NbI5 + SiHCl3 → Nb(SiCl3)I4 + HI (silylation, gas phase) | transition-state theory with Eckart tunneling on ωB97M-V//ωB97X-D3(BJ) (remark: not checked against measurements) | log₁₀ of the second-order rate constant (cm³ molecule⁻¹ s⁻¹) in the infinite-pressure limit at 100 °C -30.8 | log₁₀ of the second-order rate constant (cm³ molecule⁻¹ s⁻¹) in the infinite-pressure limit at 200 °C -27.7 | log₁₀ of the second-order rate constant (cm³ molecule⁻¹ s⁻¹) in the infinite-pressure limit at 300 °C -25.7 | log₁₀ of the second-order rate constant (cm³ molecule⁻¹ s⁻¹) in the infinite-pressure limit at 400 °C -24.3
gas-phase conversion of Hf(CH3O)2(OH)2 to Hf(CH3O)(OH)3 via protonolysis by H2O with release of CH3OH | transition-state theory with Eckart tunneling on PW6B95-D3(BJ)//ωB97X-D3(BJ) (remark: the same calculation in ωB97M-V missed its lab check on rates; overstated, as the saddle lies below the reactants) | log₁₀ of the second-order rate constant (cm³ molecule⁻¹ s⁻¹) in the infinite-pressure limit at 100 °C -14.2 | log₁₀ of the second-order rate constant (cm³ molecule⁻¹ s⁻¹) in the infinite-pressure limit at 200 °C -14.2 | log₁₀ of the second-order rate constant (cm³ molecule⁻¹ s⁻¹) in the infinite-pressure limit at 300 °C -14.1 | log₁₀ of the second-order rate constant (cm³ molecule⁻¹ s⁻¹) in the infinite-pressure limit at 400 °C -14.1
VOCl3 + SiH2Cl2 → VO(SiHCl2)Cl2 + HCl (silylation, gas phase) | transition-state theory with Eckart tunneling on ωB97M-V//ωB97X-D3(BJ) (remark: not checked against measurements) | log₁₀ of the second-order rate constant (cm³ molecule⁻¹ s⁻¹) in the infinite-pressure limit at 100 °C -36.6 | log₁₀ of the second-order rate constant (cm³ molecule⁻¹ s⁻¹) in the infinite-pressure limit at 200 °C -31.9 | log₁₀ of the second-order rate constant (cm³ molecule⁻¹ s⁻¹) in the infinite-pressure limit at 300 °C -28.8 | log₁₀ of the second-order rate constant (cm³ molecule⁻¹ s⁻¹) in the infinite-pressure limit at 400 °C -26.6
the gas-phase ligand exchange SiH(CH2CH3)(CH3)2 + Zn(C2H5)2 → SiH(CH2CH3)2(CH3) + Zn(C2H5)(CH3) | transition-state theory with Eckart tunneling on r²SCAN-D4//ωB97X-D3(BJ) (remark: not checked against measurements) | log₁₀ of the second-order rate constant (cm³ molecule⁻¹ s⁻¹) in the infinite-pressure limit at 100 °C -41.8 | log₁₀ of the second-order rate constant (cm³ molecule⁻¹ s⁻¹) in the infinite-pressure limit at 200 °C -36.5 | log₁₀ of the second-order rate constant (cm³ molecule⁻¹ s⁻¹) in the infinite-pressure limit at 300 °C -33.1 | log₁₀ of the second-order rate constant (cm³ molecule⁻¹ s⁻¹) in the infinite-pressure limit at 400 °C -30.7
Hf(N(CH3)2)4 + N2H4 → Hf(N(CH3)2)3(NH2NH) + HN(CH3)2 (gas phase) | transition-state theory with Eckart tunneling on PBE0-D3(BJ)//ωB97X-D3(BJ) (remark: the same calculation in ωB97M-V missed its lab check on rates; overstated, as the saddle lies below the reactants) | log₁₀ of the second-order rate constant (cm³ molecule⁻¹ s⁻¹) in the infinite-pressure limit at 100 °C -13.5 | log₁₀ of the second-order rate constant (cm³ molecule⁻¹ s⁻¹) in the infinite-pressure limit at 200 °C -13.9 | log₁₀ of the second-order rate constant (cm³ molecule⁻¹ s⁻¹) in the infinite-pressure limit at 300 °C -14.1 | log₁₀ of the second-order rate constant (cm³ molecule⁻¹ s⁻¹) in the infinite-pressure limit at 400 °C -14.2
the gas-phase oxygen transfer Cu(acac) + N2O → CuO(acac) + N2, acac: acetylacetonate | transition-state theory with Eckart tunneling on PBE0-D3(BJ)//ωB97X-D3(BJ) (remark: the same calculation in ωB97M-V missed its lab check on rates; needs a change of spin, so may be far slower; a path in another spin may be far faster; a far lower saddle may exist) | triplet-channel log₁₀[k∞(100 °C)/(cm³ molecule⁻¹ s⁻¹)] -28.0 | triplet-channel log₁₀[k∞(200 °C)/(cm³ molecule⁻¹ s⁻¹)] -24.9 | triplet-channel log₁₀[k∞(300 °C)/(cm³ molecule⁻¹ s⁻¹)] -22.8 | triplet-channel log₁₀[k∞(400 °C)/(cm³ molecule⁻¹ s⁻¹)] -21.4
PtCl2(CO)2 + SiHCl3 → Pt(SiCl3)Cl(CO)2 + HCl (silylation, gas phase) | transition-state theory with Eckart tunneling on PW6B95-D3(BJ)//ωB97X-D3(BJ) (remark: not checked against measurements; a lower saddle may exist) | log₁₀ of the second-order rate constant (cm³ molecule⁻¹ s⁻¹) in the infinite-pressure limit at 100 °C -33.0 | log₁₀ of the second-order rate constant (cm³ molecule⁻¹ s⁻¹) in the infinite-pressure limit at 200 °C -29.3 | log₁₀ of the second-order rate constant (cm³ molecule⁻¹ s⁻¹) in the infinite-pressure limit at 300 °C -26.9 | log₁₀ of the second-order rate constant (cm³ molecule⁻¹ s⁻¹) in the infinite-pressure limit at 400 °C -25.1
gas-phase conversion of Ta(CH3O)5 to Ta(CH3O)4I via protonolysis by HI with release of CH3OH | transition-state theory with Eckart tunneling on ωB97M-V//ωB97X-D3(BJ) (remark: this method missed its lab check on rates; a lower saddle may exist; overstated, as the saddle lies below the reactants) | log₁₀ of the second-order rate constant (cm³ molecule⁻¹ s⁻¹) in the infinite-pressure limit at 100 °C -12.3 | log₁₀ of the second-order rate constant (cm³ molecule⁻¹ s⁻¹) in the infinite-pressure limit at 200 °C -12.7 | log₁₀ of the second-order rate constant (cm³ molecule⁻¹ s⁻¹) in the infinite-pressure limit at 300 °C -12.9 | log₁₀ of the second-order rate constant (cm³ molecule⁻¹ s⁻¹) in the infinite-pressure limit at 400 °C -13.1
gas-phase formation of SiBr3CH2CH3 and Al(C2H5)2Br from SiBr4 and Al(C2H5)3 via ligand exchange | transition-state theory with Eckart tunneling on PW6B95-D3(BJ)//ωB97X-D3(BJ) (remark: not checked against measurements) | log₁₀ of the second-order rate constant (cm³ molecule⁻¹ s⁻¹) in the infinite-pressure limit at 100 °C -25.2 | log₁₀ of the second-order rate constant (cm³ molecule⁻¹ s⁻¹) in the infinite-pressure limit at 200 °C -23.2 | log₁₀ of the second-order rate constant (cm³ molecule⁻¹ s⁻¹) in the infinite-pressure limit at 300 °C -21.9 | log₁₀ of the second-order rate constant (cm³ molecule⁻¹ s⁻¹) in the infinite-pressure limit at 400 °C -20.9
the gas-phase oxidative addition Rh(C2H4)(acac) + N2H4 → Rh(C2H4)(acac)(NH2)2, acac: acetylacetonate | transition-state theory with Eckart tunneling on r²SCAN-D4//ωB97X-D3(BJ) (remark: the same calculation in ωB97M-V missed its lab check on rates; spin-contaminated; may be far slower at low pressure) | log₁₀ of the second-order rate constant (cm³ molecule⁻¹ s⁻¹) in the infinite-pressure limit at 100 °C -14.0 | log₁₀ of the second-order rate constant (cm³ molecule⁻¹ s⁻¹) in the infinite-pressure limit at 200 °C -14.0 | log₁₀ of the second-order rate constant (cm³ molecule⁻¹ s⁻¹) in the infinite-pressure limit at 300 °C -14.0 | log₁₀ of the second-order rate constant (cm³ molecule⁻¹ s⁻¹) in the infinite-pressure limit at 400 °C -14.0
gas-phase conversion of HfH2(CH3O)2 to HfH3(CH3O) via protonolysis by H2 with release of CH3OH | transition-state theory with Eckart tunneling on r²SCAN-D4//ωB97X-D3(BJ) (remark: the same calculation in ωB97M-V missed its lab check on rates; in ωB97M-V at 300 °C it's limited by the products' separation, so only an upper bound) | log₁₀ of the second-order rate constant (cm³ molecule⁻¹ s⁻¹) in the infinite-pressure limit at 100 °C -37.0 | log₁₀ of the second-order rate constant (cm³ molecule⁻¹ s⁻¹) in the infinite-pressure limit at 200 °C -30.8 | log₁₀ of the second-order rate constant (cm³ molecule⁻¹ s⁻¹) in the infinite-pressure limit at 300 °C -26.8 | log₁₀ of the second-order rate constant (cm³ molecule⁻¹ s⁻¹) in the infinite-pressure limit at 400 °C -24.0
gas-phase conversion of TaBr2I3 to TaBrI4 via protonolysis by HI with release of HBr | transition-state theory with Eckart tunneling on r²SCAN-D4//ωB97X-D3(BJ) (remark: the same calculation in ωB97M-V missed its lab check on rates) | log₁₀ of the second-order rate constant (cm³ molecule⁻¹ s⁻¹) in the infinite-pressure limit at 100 °C -17.0 | log₁₀ of the second-order rate constant (cm³ molecule⁻¹ s⁻¹) in the infinite-pressure limit at 200 °C -16.3 | log₁₀ of the second-order rate constant (cm³ molecule⁻¹ s⁻¹) in the infinite-pressure limit at 300 °C -15.8 | log₁₀ of the second-order rate constant (cm³ molecule⁻¹ s⁻¹) in the infinite-pressure limit at 400 °C -15.4